Calculated properties

crystal & case & functional & remark & energy of the heaped or upright form less the flat-lying form [eV] \\
\hline
a 4-atom Ti cluster on monolayer h-BN & unreacted with the surface & HSE06+D3(BJ)//r²SCAN+rVV10 & the same calculation in r2SCAN+rVV10 missed its lab check & 0.29 \\
cluster of 4 Au atoms on α-cristobalite SiO$_2$(101) with 4.9 surface F per nm² & unreacted with the surface & rev-vdW-DF2 & the same calculation in r2SCAN+rVV10 missed its lab check; the flat form isn't level & -0.05 \\
adsorbed rhodium cluster of 2 atoms on clean TiN(100) & unreacted with the surface & r²SCAN+rVV10 & this method missed its lab check & 1.85 \\
adsorbed rhodium cluster of 2 atoms on clean RuAl(110) & unreacted with the surface & RPBE & the same calculation in r2SCAN+rVV10 missed its lab check & 2.70 \\